Relaxed structures from a DFT study of one impact of a neutral 35 eV Ar atom on bare amorphous Al2O3; incident along the normal, aimed at a point 0.1 Å from the highest atom, on a line that passes 0.10 Å from O at the top and 1.49 Å from Al 0.5 Å below the top

They can include metastable forms, forms that only their symmetry keeps from distorting, and reference structures, such as a clean host or a free molecule. Many lattices were held, and may come from another functional. Learned potentials proposed many of the starting structures, and made any amorphous part.

A slab after an impact (72 Al, 12 H and 114 O atoms), relaxed in r2SCAN with the first 60 atoms held:
198
Lattice="10.2898 10.699 0 -10.437 10.699 0 0 0 24.1" pbc="T T F"
H 0.559 4.656 2
H 0.485 15.355 2
H -0.83 11.412 2.199
H 9.533 11.412 2.199
H -4.731 10.403 2.731
H 5.632 10.403 2.731
O 0.467 5.129 2.829
O -0.616 10.666 2.761
O 9.748 10.666 2.761
O 0.393 15.828 2.829
H -1.147 6.821 3.071
H -1.221 17.52 3.071
O -5.282 10.394 3.52
O 5.081 10.394 3.52
H -4.587 14.024 3.611
H 5.776 14.024 3.611
O -1.696 6.339 3.703
H -9.363 10.731 3.696
H 1 10.731 3.696
O -1.77 17.038 3.703
O -0.469 2.857 3.856
O -3.055 9.059 3.923
O 7.309 9.059 3.923
O -0.542 13.556 3.856
O -3.043 11.811 4.008
O 7.321 11.811 4.008
O -5.227 13.43 4.013
O 5.137 13.43 4.013
O 2.407 3.369 4.13
Al -0.915 4.684 4.081
Al 1.776 5.05 4.104
O 2.843 6.349 4.106
Al -1.723 10.293 4.097
Al 8.641 10.293 4.097
O 2.334 14.068 4.13
Al -0.988 15.383 4.081
Al 1.702 15.749 4.104
O 2.77 17.048 4.106
O -8.729 11.228 4.281
O 1.634 11.228 4.281
Al 1.059 2.227 4.485
Al 0.985 12.926 4.485
O -2.481 4.029 4.639
Al -4.743 11.76 4.626
Al 5.621 11.76 4.626
O -2.555 14.728 4.639
O -0.754 8.793 4.656
O -0.828 19.492 4.656
Al -1.891 2.212 4.85
Al -4.665 9.097 4.78
Al 5.698 9.097 4.78
Al -1.964 12.911 4.85
Al -2.292 7.673 4.858
Al -2.366 18.371 4.858
O -6.587 9.044 5.201
O 3.776 9.044 5.201
O 0.419 4.942 5.326
Al -6.573 13.875 5.336
Al 3.79 13.875 5.336
O 0.345 15.641 5.326
Al 3.025 7.447 5.392
O -1.041 11.429 5.438
O 9.302 11.391 5.42
Al -7.424 10.635 5.468
Al 2.906 10.632 5.523
O -6.397 12.056 5.499
O 3.938 12.063 5.488
Al 3.08 18.077 5.452
O -4.049 7.561 5.577
O 6.411 7.576 5.68
O -4.398 10.427 5.98
O 5.94 10.463 5.992
Al -3.634 14.792 6.035
O -5.357 14.985 6.082
Al -0.076 18.946 6.106
O 0.802 2.29 6.234
Al -3.436 4.174 6.167
O 1.522 7.833 6.228
Al -0.129 8.337 6.212
O 0.726 13.056 6.235
O 5.088 14.87 6.217
O -1.26 17.683 6.223
O -1.406 7.141 6.39
O 1.552 18.308 6.422
O -2.903 13.207 6.509
O 2.74 3.99 6.631
O 7.577 13.257 6.559
O 2.686 14.772 6.634
Al 0.21 0.569 6.73
Al 0.974 3.991 6.779
O -6.308 6.687 6.79
O 3.612 6.682 6.824
Al 0.137 11.34 6.809
Al 0.915 14.731 6.758
O -8.411 10.626 6.934
O 1.93 10.747 7.006
O -3.076 16.016 7.069
O -3.043 5.53 7.197
Al -4.458 6.856 7.233
O -0.442 20.237 7.233
O -0.422 9.667 7.318
Al 6.346 6.961 7.437
Al 3.981 5.019 7.559
Al -1.571 16.726 7.632
Al -4.421 10.133 7.692
Al 5.775 10.233 7.732
Al 3.992 15.578 7.671
Al -1.313 6.071 7.825
Al 2.089 7.176 7.874
O -0.194 4.562 8.023
Al -2.319 12.608 8.019
O -0.263 15.447 8.041
Al 8.02 12.529 8.063
Al 2.056 17.907 8.103
O -0.583 1.313 8.196
O -4.042 8.422 8.202
O -0.625 12.212 8.234
O 5.983 8.579 8.255
O 0.22 7.303 8.4
O 5.26 6.027 8.542
O -3.107 11.101 8.454
O -2.564 17.855 8.502
Al -7.754 10.396 8.644
O -5.886 10.584 8.593
O 4.32 10.735 8.636
O 7.144 11.091 8.566
O -5.847 14.208 8.634
O 2.463 5.584 8.672
O -5.107 5.93 8.678
O 2.497 16.294 8.714
Al 2.474 10.469 8.756
O 4.515 14.13 8.788
O 2.519 8.586 8.902
Al -0.13 8.959 8.93
O 0.285 18.141 8.886
Al -0.32 19.846 8.923
O -7.591 8.573 8.98
O -8.032 12.22 9.165
O 2.133 12.271 9.432
Al 0.668 1.397 9.478
O -2.748 2.824 9.464
O -9.475 10.348 9.503
O -2.814 13.591 9.461
O -1.712 5.881 9.572
O 0.758 10.326 9.599
Al 7.1 8.242 9.687
O -1.706 9.011 9.789
Al 0.342 12.052 9.769
Al -6.913 13.369 9.795
Al -4.53 13.954 9.779
Al -0.142 15.349 9.837
Al -0.422 4.596 9.917
Al -3.369 8.377 9.856
O 8.681 9.173 9.943
Al -2.398 10.617 10.045
Al 3.459 13.262 9.961
Al 5.874 13.944 9.955
O 0.018 2.817 10.234
Al 5.162 6.191 10.273
Al 7.721 10.633 10.276
Al 2.432 5.385 10.411
Al -5.095 6.091 10.399
Al 4.807 10.686 10.41
Al -5.49 10.761 10.374
O -0.112 13.725 10.386
O -5.399 12.533 10.479
Al 2.614 16.061 10.507
O -1.354 16.584 10.451
O 6.279 9.739 10.645
O -3.928 9.946 10.616
O 4.987 12.465 10.635
Al 2.693 8.392 10.705
Al 0.098 17.737 10.666
Al -7.559 8.417 10.818
O -4.498 15.367 10.799
Al -1.619 2.62 10.941
O 2.986 3.856 10.872
O 0.751 5.545 10.864
O 3.574 6.754 10.854
O 6.641 6.996 10.917
O -3.79 7.11 10.885
O -1.382 11.703 10.883
O 0.957 16.222 10.86
O -4.185 4.675 10.974
O 3.422 9.915 11.034
Al -1.754 13.415 11.008
O 3.126 14.55 11.03
O 3.625 17.459 10.963
O -6.769 9.915 11.105
Al -2.546 5.734 11.21
Al -2.905 16.095 11.216
O 8.438 11.708 11.358
O 1.119 18.856 11.423
O -1.585 4.237 11.45
O 1.158 8.155 11.454
Al 0.017 6.942 11.639
O -2.301 14.658 12.023
O -1.533 6.774 12.23
